Calculations on sodium lanthanum disulfide (space group P-3m1) with G0W0@r2SCAN yield a least direct gap by G0W0 from r2SCAN of 4.36 eV and an excess of the least direct gap over the band gap by G0W0 from r2SCAN of 0.33 eV.
Calculations on Li7AsSe2 (space group I4/mmm) (start: r²SCAN) with G0W0@r2SCAN yield a least direct gap by G0W0 from r2SCAN of 3.49 eV and an excess of the least direct gap over the band gap by G0W0 from r2SCAN of 0.77 eV.